First-principles data

r2SCAN run on ordered Ga0.25Al0.75N [P-43m, #215] finished: lowest optical phonon at the zone centre (negative if imaginary) = 247.1 cm⁻¹